Within r²SCAN+rVV10, CsKInCl3 (space group C2/m) is found to have a size of the K NMR quadrupolar coupling CQ of 1.66 MHz, a highest zero-field quadrupole resonance frequency of the K nuclei of 0.871 MHz, a principal component of the electric field gradient at the indium site of -5.39 ×10²¹ V/m², a (Vxx − Vyy)/Vzz at the In site of 0.86, a size of the In NMR quadrupolar coupling CQ of 101 MHz and a highest zero-field quadrupole resonance frequency of the In nuclei of 15.7 MHz.

Within r²SCAN, ZrTa₄Nb₅ (space group P4/mmm) is found to have an unscreened intraband plasma energy of 6.59 eV, a lowest principal unscreened plasma frequency of 4.72 eV, a lowest plasmon frequency of 13.51 eV, a −Re(ε)/Im(ε) at a wavelength of 633 nm of 0.52, a fraction of incident sunlight absorbed by an opaque specimen of 31 % and a luminous transmittance T_lum for a 10 nm thin film of 34 %.

RbKF₂ (space group R3̄m) was studied in r²SCAN+SOC, where its SOC-induced valence-band spin splitting equals 0.00 meV, its valence-band linear Rashba/Dresselhaus spin-splitting coefficient equals 0.00 eV Å, its spin-orbit-induced spin splitting in the conduction band equals 0.00 meV and its conduction-band spin-splitting constant α equals 0.00 eV Å.

Within r²SCAN+rVV10, Cs₃GdO₃ (space group C2/m) is found to have a 5p orbital population per Cs atom (occupied states) of 5.9, a centroid of the occupied Cs 5p PDOS (E_VBM = 0) of -8.02 eV, a 5d orbital population per Gd atom (occupied states) of 1.5, a centroid of the occupied Gd 5d PDOS (E_VBM = 0) of -1.32 eV, a 4f orbital population per Gd atom (occupied states) of 7.1 and a centroid of the occupied Gd 4f PDOS (E_VBM = 0) of -1.93 eV.